Computed values

* tetragonal Cu4 Mo1 Pt6 W1 [#139]: rev-vdW-DF2 (remark: doubtful: it includes the strain energy of another functional's geometry) enthalpy of mixing ΔH_mix from the P4/mmm end members MoPt3Cu2 and WPt3Cu2 -1.500 meV/atom